Calculations on a (001)-oriented surface of PdSbTe (P2₁3) (10.0 Å slab) with LDA yield a density of states within about 0.2 eV of the Fermi level of 0.428 states/eV per atom.
With PBEsol, we obtain for Bi₂TeSe (R3̄m) a density of states within about 0.2 eV of the Fermi level of 0.523 states/eV per atom.
With LDA, we obtain for an ultrathin sheet of ReMoSe₄ (Cm) (2 ML) a density of states within about 0.2 eV of the Fermi level of 0.426 states/eV per atom.
Calculations on Ni₂H (R3̄m) with PBE yield a density of states within about 0.2 eV of the Fermi level of 1.167 states/eV per atom, a mean Fermi velocity of 2.146 10⁵ m/s, a spin polarisation near the Fermi level of -53.41 % and a largest spin moment on one atom of 0.215 μB.
With r2SCAN, we obtain for a (110)-oriented surface of Cu₂HfSc (P4/mmm) (9.0 Å slab) a density of states within about 0.2 eV of the Fermi level of 0.753 states/eV per atom.
Calculations on the (11-20) surface of CrMoCN (P3m1) (4.2 Å film) with PBE (remark: doubtful) yield a density of states within about 0.2 eV of the Fermi level of 0.622 states/eV per atom.
Calculations on a (001)-oriented surface of CuSr₂O₄ (I4/mmm) (18.6 Å slab) with PBE+D3(BJ) (remark: doubtful) yield a density of states within about 0.2 eV of the Fermi level of 0.411 states/eV per atom.
Calculations on the (001) surface of AgCu6 (C2/m) (17.2 Å film) with LDA yield a density of states within about 0.2 eV of the Fermi level of 0.313 states/eV per atom.
With r2SCAN, we obtain for a (112̄0)-oriented surface of NbHfCN (R3m) (4.8 Å slab) a density of states within about 0.2 eV of the Fermi level of 0.403 states/eV per atom.
Calculations on a (110)-oriented surface of NiRuSi₂ (P4/mmm) (4.1 Å slab) with RPBE yield a density of states within about 0.2 eV of the Fermi level of 0.430 states/eV per atom.
Calculations on a (100)-oriented surface of Au₄ZrHf (C2/m) (4.4 Å slab) with PBEsol yield a density of states within about 0.2 eV of the Fermi level of 0.954 states/eV per atom.
With PBEsol, we obtain for a (10-10) film of PdTe2 (about 11 Å thick, with S for the outermost Te) a density of states within about 0.2 eV of the Fermi level of 0.417 states/eV per atom.
Calculations on the (110) surface of CuSn4 (Ccce) (8.5 Å film) with PBEsol (remark: doubtful) yield a density of states within about 0.2 eV of the Fermi level of 0.420 states/eV per atom.
Calculations on GeSiCSn (R3m) with PBE+D3 yield a density of states within about 0.2 eV of the Fermi level of 0.046 states/eV per atom.
With PBEsol, we obtain for a (110)-oriented surface of Ni₂CoFe (P4mm) (6.9 Å slab) a density of states within about 0.2 eV of the Fermi level of 1.217 states/eV per atom, a spin polarisation near the Fermi level of -67.06 % and a largest spin moment on one atom of 2.913 μB.
Calculations on a (010) film of TiSi (about 12 Å thick, with Zr for the outermost Ti) with PBE yield a density of states within about 0.2 eV of the Fermi level of 0.651 states/eV per atom.